First-principles data

A S_W^× center (next to 6 Se) in ordered W0.5Mo0.5S0.5SeTe0.5 (P3m1) (48-atom cell, from the pure elements) was studied in MACE-MPA-0+D3(BJ) (machine-learned potential), where its formation energy E_f equals 3.90 eV. a (100)-oriented O4 S1 Te1 surface (Ima2) (9.9 Å film) was studied in r2SCAN, where its surface energy equals 0.46 J/m2. Mn substituting for Nb in rhombohedral KNbO3 (R3m) (1 in 7) was studied in WC, where its largest local magnetic moment (spin contribution) equals 2.532 μB. C1 Si3 (Pmmn) was studied in PBEsol, where its formation energy from the elements equals 0.14 eV atom⁻¹. Ag1 Fe1 Sc2 (P4/mmm) was studied in r²SCAN+rVV10, where its density of states N(E) averaged over approximately EF ± 0.4 eV equals 0.474 states/eV per atom. As1 Ge1 Ni5 (P4/mmm) was studied in AM05, where its density of states N(E) averaged over approximately EF ± 0.4 eV equals 0.546 states/eV per atom. Within AM05, a neutral Al vacancy (site 1 of 2) in ScAlN2 (P2/m) (48-atom cell, from the pure elements) (remark: doubtful: it includes the strain energy of another functional's geometry) is found to have a formation energy E_f of 7.22 eV. Fe5 O8 (C2/m) was studied in PBEsol, where its average volume per atom equals 9.4 Å3/atom.